Simulation summary

1. gas-phase ligand exchange WO₂Cl₂ + (CH₃)₃CNH₂ → WO₂((CH₃)₃CNH)Cl + HCl: transition-state theory with Eckart tunneling on PBE0-D3(BJ)//ωB97X-D3(BJ) (remark: the same calculation in ωB97M-V missed its lab check on rates) log10 of the rate constant in cm³ molecule⁻¹ s⁻¹ (100 °C, high-pressure limit) -19.1, log10 of the rate constant in cm³ molecule⁻¹ s⁻¹ (200 °C, high-pressure limit) -18.3, log10 of the rate constant in cm³ molecule⁻¹ s⁻¹ (300 °C, high-pressure limit) -17.8, log10 of the rate constant in cm³ molecule⁻¹ s⁻¹ (400 °C, high-pressure limit) -17.5
2. α-cristobalite SiO2(101) with 4.9 single silanols per nm², band of the Si-O stretch of O bonded to Si and Y (the lower in wavenumber of 2 such; one mode per cell) at the reacting site after the step Y-O-H* + HfCl4 → Y-O-HfCl3* + HCl (earlier: YCp3 binds at O-H and loses Cp as CpH, then H2O replaces the grafted group's Cp with OH, releasing CpH (twice)), 1.6 nm² cell: r²SCAN+rVV10 (remark: such values missed their lab check in r2SCAN+rVV10; one OH had gained or lost an atom beforehand, which the equation doesn't show; the product may have lower forms) harmonic wavenumber 1030 cm-1, harmonic wavenumber with D in place of H 1029 cm-1
3. initially clean GaAs(110) with 2.2 adsorbed HBr molecules per nm², A = 1.35 nm² per surface cell: r²SCAN+rVV10 mean Bader charge before the modification (surface Ga bonded to 1 Br of the added atoms) 0.68 e, mean Bader charge after the modification (surface Ga bonded to 1 Br of the added atoms) 0.94 e, mean length of the intact back bonds to As before the modification (surface Ga bonded to 1 Br of the added atoms) 2.416 Å, mean length of the intact back bonds to As after the modification (surface Ga bonded to 1 Br of the added atoms) 2.455 Å
4. V_O + N near the interface of m-HfO₂(001) on amorphous SiO₂, defect depth 2.5 Å from interface 1, host m-HfO₂: TASK (remark: one site in one model; includes a wider rearrangement of the stack; the same calculation in HSE06 missed its lab check) transition level above valence band of monoclinic HfO2 (+4/+3) 0.40 eV, transition level above valence band of monoclinic HfO2 (+3/+2) 0.05 eV
5. 4H-SiC(0001):H (1 ML H on the top Si layer) after substitution of 9.2 H nm⁻² by Br, removal of one surface atom as SiBr4(g), A = 0.98 nm² per surface cell: r²SCAN+rVV10 (remark: not checked against measurements; a rebuilt layer, which a real surface needn't reach; an upper bound; on the hexagonally stacked one of this polytype's two terraces) removal energy (at the easiest site found, with any ligands taken from the surface) 4.60 eV
6. F at the Σ3 (112)[1-10] symmetric tilt grain boundary in fcc Cu, substituting for Cu, 1.6 solute atoms per nm²: LAK + Landauer transport (remark: the same calculation in r2SCAN missed its lab check on pure metals' clean boundaries; may not be converged) specific resistance added to the clean boundary's 0.158 fΩ m², specific resistance 0.267 fΩ m², mean electron reflection probability 23.1 %, Landauer conductance per area 0.8651 ×10¹⁵ S/m²
7. the aqueous cleavage of the Si-Si bond of Si(SiH3)(OH)2-SiH3 (a cluster model of silicon) by HF2⁻, 1 further explicit water, etchant at 1 mol/L, associative path: DLPNO-CCSD(T)/CBS//B3LYP-D4 plus ωB97M-V/SMD solvation (remark: this method missed its lab check; the change with temperature is unreliable; with so few waters the barrier may be far off) log10 of the Eyring rate per bond in s⁻¹ (80 °C, 1 mol/L of etchant) 3.0
8. reaction Ti(N(CH3)2)3(Cp)* → Ti(cyclo[CCHCHCHCH])(N(CH3)2)3* + H* on Si-terminated C54-TiSi2(111) precovered with 4.4 I per nm², lateral cell area: 1.82 nm²: optB88-vdW//rev-vdW-DF2 (remark: the same calculation in rev-vdW-DF2 missed its lab check on clean surfaces' barriers; the layer rearranges into a higher form than its reference, and a lower one may exist; the clean surface was searched harder than the layer; it binds differently on the clean surface) energy of the transition state less that on the clean surface, both relative to the gas 0.45 eV
9. AlOs (Pm3̄m), vacancy-assisted rhenium migration, Al-site substitutional–vacancy pair, vacancy also on the Al site: optB86b-vdW on r²SCAN geometries (remark: not checked against measurements; in the lowest pair an atom of Os has filled the Al vacancy and left its own site empty) solute-vacancy binding energy (positive if they attract) 0.42 eV
10. amorphous indium gallium zinc oxide with an atomic ratio of In:Ga:Zn = 1:1:4, O atom (bonded to 1 In, 1 Ga and 2 Zn; 3.42 Å from the defect) at interstitial H (charge +1; as a hydroxyl; nearest metals Zn at 2.3 Å, Ga at 2.4 Å, Zn at 2.5 Å, Ga at 2.6 Å and Zn at 3.1 Å): LAK on r²SCAN geometries (remark: such values missed their lab check; a learned potential made the glass; includes a lasting rearrangement of the glass) quadrupole coupling C_Q of ¹⁷O -3.24 MHz
11. gas-phase abstraction MoH2(EtCp)2 + H → MoH2(cyclo[C(CHCH3)CHCHCHCH])(EtCp) + H2: transition-state theory with Eckart tunneling on PBE0-D3(BJ)//ωB97X-D3(BJ) (remark: not checked against measurements) log10 of the rate constant in cm³ molecule⁻¹ s⁻¹ (100 °C, high-pressure limit) -12.6, log10 of the rate constant in cm³ molecule⁻¹ s⁻¹ (200 °C, high-pressure limit) -12.2, log10 of the rate constant in cm³ molecule⁻¹ s⁻¹ (300 °C, high-pressure limit) -12.0, log10 of the rate constant in cm³ molecule⁻¹ s⁻¹ (400 °C, high-pressure limit) -11.7
12. rhombohedral barium titanate, Cu_Ti defect: r2SCAN meta-GGA (remark: this charge state isn't settled) distance from the Cu atom to its nearest neighbour, O (charge +1) 1.92 Å, displacement of the Cu atom from the lattice site (charge +1) 0.13 Å